Calculated properties

formula  symmetry  system  method  maximum atom-resolved spin moment [μB]
Y2CoZn  P4/mmm  (110) surface, 4.8 Å film  PBEsol  0.000
MgTl₂MnF₆  Fm3̄m, No. 225  -  PBEsol  4.362
Ag2MnAlS4  I-4  -  HSE03  4.221
BaSrCrO4  P21/m  (110) surface, 8.0 Å film  PBEsol  1.500